Relaxed structures from a DFT study of the etch step (*O)SiF3 + NF3(g) → *ONF2 + SiF4(g) (NF3 breaking the last Si-O back bond; once the site has reacted with 2 HF) on amorphous SiO2 with 4.1 F per nm²

They can include metastable forms, forms that only their symmetry keeps from distorting, and reference structures, such as a clean host or a free molecule. Many lattices were held, and may come from another functional. Learned potentials proposed many of the starting structures, and made any amorphous part.

A slab (11 F, 8 H, 1 N, 54 O and 29 Si atoms), relaxed in r2SCAN+rVV10 with the first 34 atoms held:
103
Lattice="12.0481 0 0 -0.1842 12.0409 0 0 0 25" pbc="T T F"
H 6.495 8.504 6
H 1.397 2.37 6.221
H 5.891 4.253 6.189
H 11.44 11.547 6.235
O 0.269 11.591 6.618
O 0.771 2.226 6.933
O 8.161 3.645 7.092
H 10.633 4.226 7.212
Si 6.606 3.958 7.436
Si 6.571 8.685 7.449
Si 0.771 0.764 7.654
O 7.192 10.182 7.744
H 2.94 4.14 7.884
Si 9.444 3.98 8.027
O 5.941 2.668 8.148
O 7.549 7.546 8.092
O 5.076 8.57 8.086
O 2.237 0.405 8.21
O 6.488 5.182 8.481
O 9.145 0.083 8.704
O 11.695 0.874 8.784
O 9.067 5.368 8.81
O 3.884 10.753 8.875
O 9.703 2.679 8.951
Si 7.654 6.183 8.968
Si 7.948 10.878 9.001
Si 3.326 0.06 9.347
Si 10.2 1.178 9.301
Si 4.285 9.267 9.312
O 8.806 9.659 9.647
O 2.968 8.441 9.835
O 6.863 11.426 10.101
O 5.329 9.28 10.562
O 2.308 11.819 10.685
Si 2.939 4.273 9.35
O 2.969 5.869 9.504
Si 5.335 2.519 9.638
O 4.483 1.146 9.656
O 4.306 3.7 10.006
O 1.699 3.582 10.167
O 7.346 6.484 10.523
Si 2.869 7.027 10.598
O 6.587 2.672 10.65
O 10.259 1.039 10.904
Si 9.274 9.531 11.198
O 1.457 6.805 11.364
O 10.829 9.885 11.377
O 4.168 7.048 11.578
Si 1.264 3.256 11.71
Si 7.156 11.547 11.71
O 11.7 3.087 11.776
O 9.006 8.053 11.776
O 9.039 3.152 11.863
Si 4.997 8.413 11.931
Si 10.367 2.207 12.03
Si 7.528 2.56 11.959
Si 7.695 7.126 11.957
Si 2.041 0.28 12.144
O 8.4 10.585 12.055
O 7.743 0.985 12.177
O 2.002 1.903 12.225
O 0.345 11.796 12.309
O 6.437 7.984 12.528
O 1.689 4.526 12.648
Si 11.649 10.414 12.66
O 5.971 11.162 12.749
Si 1.236 6.078 12.799
O 4.036 9.252 12.917
O 8.052 5.968 13.016
O 0.626 9.232 13.055
O 6.801 3.271 13.214
O 2.764 11.598 13.267
F 4.535 2.043 13.445
O 11.75 6.121 13.362
O 10.405 1.492 13.474
F 4.591 4.578 13.476
O 2.033 7.054 13.845
Si 5.366 3.289 13.926
O 10.662 10.842 13.881
Si 3.432 10.309 13.99
Si 1.298 8.445 14.314
Si 6.06 11.295 14.385
Si 10.61 0.282 14.512
Si 8.583 5.685 14.497
F 9.199 4.238 14.578
O 6.635 0.715 14.921
Si 11.335 6.582 14.876
O 9.731 6.733 14.942
O 2.372 9.485 14.921
F 7.152 10.254 14.895
O 4.618 10.85 14.938
H 7.575 0.846 15.141
O 0.063 7.959 15.267
F 11.884 0.639 15.374
F 2.437 1.982 15.405
O 9.296 0.214 15.463
N 1.54 3.038 15.471
F 5.486 3.327 15.479
F 2.407 4.124 15.54
F 7.383 5.758 15.503
H 8.853 11.37 15.746
F 11.774 5.46 15.892
F 1.098 2.952 16.768

A slab (11 F, 8 H, 1 N, 54 O and 29 Si atoms), relaxed in r2SCAN+rVV10 with the first 34 atoms held:
103
Lattice="12.0481 0 0 -0.1842 12.0409 0 0 0 25" pbc="T T F"
H 6.495 8.504 6
H 1.397 2.37 6.221
H 5.891 4.253 6.189
H 11.44 11.547 6.235
O 0.269 11.591 6.618
O 0.771 2.226 6.933
O 8.161 3.645 7.092
H 10.633 4.226 7.212
Si 6.606 3.958 7.436
Si 6.571 8.685 7.449
Si 0.771 0.764 7.654
O 7.192 10.182 7.744
H 2.94 4.14 7.884
Si 9.444 3.98 8.027
O 5.941 2.668 8.148
O 7.549 7.546 8.092
O 5.076 8.57 8.086
O 2.237 0.405 8.21
O 6.488 5.182 8.481
O 9.145 0.083 8.704
O 11.695 0.874 8.784
O 9.067 5.368 8.81
O 3.884 10.753 8.875
O 9.703 2.679 8.951
Si 7.654 6.183 8.968
Si 7.948 10.878 9.001
Si 3.326 0.06 9.347
Si 10.2 1.178 9.301
Si 4.285 9.267 9.312
O 8.806 9.659 9.647
O 2.968 8.441 9.835
O 6.863 11.426 10.101
O 5.329 9.28 10.562
O 2.308 11.819 10.685
Si 2.938 4.268 9.352
O 2.957 5.863 9.517
Si 5.338 2.518 9.639
O 4.484 1.146 9.657
O 4.307 3.699 10.008
O 1.697 3.563 10.156
O 7.347 6.482 10.524
O 6.594 2.667 10.647
Si 2.862 7.03 10.602
O 10.262 1.042 10.905
Si 9.278 9.528 11.195
O 1.449 6.823 11.371
O 10.836 9.877 11.36
O 4.164 7.051 11.581
Si 1.269 3.256 11.705
Si 7.158 11.543 11.71
O 11.705 3.088 11.788
O 9.009 8.051 11.774
O 9.042 3.144 11.888
Si 4.996 8.415 11.931
Si 10.374 2.2 12.041
Si 7.527 2.554 11.962
Si 7.695 7.126 11.957
Si 2.042 0.281 12.143
O 8.405 10.582 12.052
O 7.748 0.98 12.179
O 2.007 1.903 12.226
O 0.347 11.792 12.31
O 6.437 7.986 12.527
O 1.718 4.537 12.615
Si 11.654 10.403 12.645
Si 1.247 6.079 12.802
O 5.975 11.162 12.753
O 4.038 9.258 12.917
O 8.051 5.974 13.023
O 0.641 9.229 13.04
O 6.782 3.258 13.206
O 2.769 11.607 13.267
O 11.77 6.096 13.394
O 10.426 1.473 13.48
F 4.654 4.671 13.513
F 4.463 2.141 13.613
O 2.045 7.057 13.847
O 10.65 10.813 13.857
Si 5.384 3.361 13.978
Si 3.435 10.317 13.988
Si 1.308 8.45 14.306
Si 6.062 11.299 14.388
Si 10.61 0.247 14.504
Si 8.564 5.734 14.52
F 9.121 4.268 14.653
F 0.652 3.096 14.849
O 6.634 0.719 14.927
Si 11.344 6.594 14.893
O 9.742 6.759 14.936
O 2.374 9.494 14.918
F 7.148 10.254 14.901
O 4.617 10.859 14.941
H 7.577 0.848 15.136
O 0.072 7.977 15.261
O 9.291 0.196 15.447
F 11.887 0.545 15.384
F 2.616 3.778 15.4
N 1.815 2.639 15.459
F 5.599 3.447 15.52
F 7.363 5.896 15.513
H 8.85 11.36 15.758
F 11.764 5.509 15.954
F 1.451 2.628 16.78

A slab (11 F, 8 H, 1 N, 54 O and 29 Si atoms), relaxed in r2SCAN+rVV10 with the first 34 atoms held:
103
Lattice="12.0481 0 0 -0.1842 12.0409 0 0 0 25" pbc="T T F"
H 6.495 8.504 6
H 1.397 2.37 6.221
H 5.891 4.253 6.189
H 11.44 11.547 6.235
O 0.269 11.591 6.618
O 0.771 2.226 6.933
O 8.161 3.645 7.092
H 10.633 4.226 7.212
Si 6.606 3.958 7.436
Si 6.571 8.685 7.449
Si 0.771 0.764 7.654
O 7.192 10.182 7.744
H 2.94 4.14 7.884
Si 9.444 3.98 8.027
O 5.941 2.668 8.148
O 7.549 7.546 8.092
O 5.076 8.57 8.086
O 2.237 0.405 8.21
O 6.488 5.182 8.481
O 9.145 0.083 8.704
O 11.695 0.874 8.784
O 9.067 5.368 8.81
O 3.884 10.753 8.875
O 9.703 2.679 8.951
Si 7.654 6.183 8.968
Si 7.948 10.878 9.001
Si 3.326 0.06 9.347
Si 10.2 1.178 9.301
Si 4.285 9.267 9.312
O 8.806 9.659 9.647
O 2.968 8.441 9.835
O 6.863 11.426 10.101
O 5.329 9.28 10.562
O 2.308 11.819 10.685
Si 2.94 4.275 9.353
O 2.975 5.872 9.504
Si 5.336 2.518 9.638
O 4.484 1.145 9.656
O 4.306 3.698 10.007
O 1.7 3.595 10.178
O 7.345 6.487 10.522
O 6.591 2.675 10.646
Si 2.87 7.027 10.6
O 10.254 1.037 10.904
Si 9.277 9.532 11.197
O 1.458 6.802 11.366
O 10.834 9.881 11.372
O 4.167 7.05 11.583
Si 1.263 3.26 11.719
Si 7.16 11.547 11.709
O 11.701 3.078 11.779
O 9.005 8.055 11.777
O 9.042 3.153 11.87
Si 4.996 8.417 11.931
Si 10.367 2.201 12.033
Si 7.531 2.562 11.955
Si 7.692 7.129 11.955
Si 2.041 0.284 12.142
O 8.41 10.592 12.052
O 7.74 0.987 12.176
O 2.009 1.906 12.224
O 0.341 11.805 12.3
O 6.436 7.989 12.528
O 1.663 4.528 12.668
Si 11.655 10.417 12.652
Si 1.223 6.083 12.804
O 5.982 11.15 12.751
O 4.034 9.257 12.916
O 8.04 5.969 13.015
O 0.644 9.243 13.042
O 6.796 3.275 13.208
F 4.612 1.908 13.327
O 2.755 11.599 13.271
F 4.496 4.444 13.363
O 11.733 6.147 13.356
O 10.397 1.486 13.476
Si 5.33 3.208 13.85
O 2.022 7.056 13.852
O 10.671 10.837 13.877
Si 3.432 10.313 13.99
Si 1.297 8.455 14.31
Si 6.073 11.28 14.385
Si 10.631 0.278 14.511
Si 8.55 5.724 14.51
F 9.137 4.269 14.638
O 6.666 0.694 14.927
Si 11.312 6.615 14.866
O 9.709 6.772 14.929
O 2.375 9.488 14.924
F 7.153 10.229 14.895
O 4.622 10.853 14.935
H 7.607 0.814 15.149
F 2.472 2.502 15.071
F 11.923 0.636 15.344
O 0.049 7.988 15.255
F 5.371 3.256 15.409
O 9.332 0.21 15.485
F 7.345 5.851 15.504
H 8.912 11.368 15.794
F 2.556 4.497 15.864
F 11.738 5.5 15.892
N 2.396 3.186 16.286
F 1.049 3.133 16.545

A slab (11 F, 8 H, 1 N, 54 O and 29 Si atoms), relaxed in r2SCAN+rVV10 with the first 34 atoms held:
103
Lattice="12.0481 0 0 -0.1842 12.0409 0 0 0 25" pbc="T T F"
H 6.495 8.504 6
H 1.397 2.37 6.221
H 5.891 4.253 6.189
H 11.44 11.547 6.235
O 0.269 11.591 6.618
O 0.771 2.226 6.933
O 8.161 3.645 7.092
H 10.633 4.226 7.212
Si 6.606 3.958 7.436
Si 6.571 8.685 7.449
Si 0.771 0.764 7.654
O 7.192 10.182 7.744
H 2.94 4.14 7.884
Si 9.444 3.98 8.027
O 5.941 2.668 8.148
O 7.549 7.546 8.092
O 5.076 8.57 8.086
O 2.237 0.405 8.21
O 6.488 5.182 8.481
O 9.145 0.083 8.704
O 11.695 0.874 8.784
O 9.067 5.368 8.81
O 3.884 10.753 8.875
O 9.703 2.679 8.951
Si 7.654 6.183 8.968
Si 7.948 10.878 9.001
Si 3.326 0.06 9.347
Si 10.2 1.178 9.301
Si 4.285 9.267 9.312
O 8.806 9.659 9.647
O 2.968 8.441 9.835
O 6.863 11.426 10.101
O 5.329 9.28 10.562
O 2.308 11.819 10.685
Si 2.934 4.271 9.349
O 2.956 5.868 9.499
Si 5.332 2.523 9.636
O 4.482 1.15 9.659
O 4.307 3.708 10.004
O 1.702 3.572 10.167
O 7.351 6.479 10.526
O 6.588 2.69 10.642
Si 2.859 7.026 10.593
O 10.26 1.034 10.903
Si 9.274 9.539 11.2
O 1.449 6.805 11.361
O 10.826 9.888 11.391
O 4.162 7.038 11.572
Si 1.267 3.25 11.712
Si 7.156 11.553 11.709
O 9.052 3.143 11.846
O 11.704 3.091 11.779
O 9.001 8.062 11.777
Si 7.54 2.572 11.939
Si 4.995 8.402 11.924
Si 10.38 2.193 12.039
Si 7.7 7.125 11.96
Si 2.039 0.269 12.147
O 8.401 10.599 12.05
O 7.704 0.998 12.187
O 1.988 1.889 12.226
O 0.354 11.775 12.317
O 6.43 7.969 12.524
O 1.714 4.525 12.64
Si 11.622 10.419 12.692
Si 1.242 6.075 12.798
O 5.979 11.152 12.756
O 4.039 9.246 12.913
O 8.069 5.974 13.022
O 0.591 9.224 13.085
F 4.355 2.604 13.211
O 6.826 3.323 13.187
O 2.792 11.606 13.267
O 11.762 6.102 13.375
O 10.411 1.478 13.472
O 2.039 7.057 13.836
Si 5.428 3.498 13.926
F 4.959 4.986 13.932
O 10.634 10.869 13.894
Si 3.429 10.298 13.986
Si 1.29 8.437 14.323
Si 6.102 11.13 14.387
F 9.285 4.206 14.491
Si 8.632 5.639 14.479
Si 10.67 0.312 14.571
F 7.13 10.01 14.786
Si 11.36 6.55 14.898
O 2.369 9.482 14.917
O 4.628 10.813 14.947
O 6.874 0.46 15.022
O 9.755 6.69 14.97
F 0.02 0.621 15.247
O 0.085 7.924 15.297
H 6.291 1.103 15.442
F 2.609 1.875 15.432
N 1.714 2.937 15.406
F 5.552 2.984 15.41
H 8.629 0.431 15.519
F 2.59 4.025 15.482
F 7.438 5.612 15.497
O 9.571 0.326 15.725
F 11.816 5.419 15.896
F 1.203 2.905 16.673
